Simulation summary

With derived from AMSET without the carriers' screening of phonons (r2SCAN's bands fitted to HSE06's, with spin-orbit coupling), and from the phonons' Boltzmann equation (r2SCAN+U), we obtain for Ba₂CuO₄Sc (P4/mmm, no. 123) a peak figure of merit with electrons at 300 K for the calculated lattice of 0.0148.